Calculated properties

Formula  Case  Functional  Remark  Result
otherwise clean Si(001)-2×1, with its top layer of Ge  reaction BCl* → B* + Cl* (decomposition of an adsorbed fragment; the group's Cl moves to a surface Ge atom that is three or more bonds from its site) bridging neighbouring atoms of two dimers in one row (Ge and Ge), 2.36 nm² cell  RPBE//r²SCAN+rVV10  not checked against measurements; the surface rearranged as it relaxed  reaction energy 0.80 eV; reaction energy (to the product, at the best site found) 0.55 eV
the reaction SiH4* → SiH3* + H* on Si-terminated NiSi2(111)  -  rev-vdW-DF2  not checked against measurements  reaction energy (each species adsorbed separately) -0.73 eV
OH-terminated amorphous HfO$_{2}$ (6.7 OH nm⁻²)  reaction Hf(NMe2)4 → HfC8H24N4(H)* (in which the surface's O-H bond parts, with what it took from the surface in brackets; Hf(NMe2)4 = tetrakis(dimethylamido)hafnium) at a full inhibitor layer of methanethiol (bound by MeSH + OH* → CH3S* + H2O; 3.3 per nm²), less one molecule per cell,, in-plane cell area 1.19 nm²  ωB97M-V//r²SCAN+rVV10  not checked against measurements; one patch of a glass that a learned potential made  reaction energy (from the separated reactants to the adsorbed products) -1.97 eV
elementary step cyclo[C(CHCH$_{3}$)CHCHCHCH]* → cyclo[C(CHCH$_{3}$)CCHCHCH]* + H* on the Ni/Si-terminated NiSi(111) surface  -  r²SCAN+rVV10//rev-vdW-DF2  not checked against measurements  reaction energy (each species adsorbed separately) -0.40 eV